First-principles data

DFT-r2SCAN predicts that a (001)-oriented surface of MgP4 (P21/c) (outermost layer a half-occupied layer of P, subsurface Mg, from the bulk band edges) has an electron affinity of 3.98 eV.
r2SCAN+rVV10 with HSE06 band edges predicts that H in an interstitial position (H_i) in La3Au3Bi4 (I-43d) (in the growth regime where the defect forms most readily) (remark: further charges may be stable) has a formation energy with Fermi level at valence band top (charge +1) of 1.00 eV and a formation energy with Fermi level at valence band top (charge -1) of 2.36 eV.
r2SCAN+rVV10 predicts that a randomly substituted solid solution of InxRu1−xSb (x = 0.633) (F-43m) (remark: The cell didn't keep the structure that is given, since its atoms moved up to 1.9 Å from their sites and it was strained by 8%, so its values are those of a distorted form) has a mean lengths of the given structures bonds (In–Sb) of 2.97 Å and a mean lengths of the given structures bonds (Ru–Sb) of 2.64 Å.
r2SCAN with HSE06 band edges predicts that an Al atom occupying a Ti lattice site (Al_Ti) in tetragonal perovskite BaTiO3 (remark: By its imaginary polar vibration the perfect crystal would distort at 0 K, and these numbers are for the undistorted form) has a transition level above valence band (0/-1) of 0.57 eV and a transition level below conduction band (0/-1) of 2.74 eV.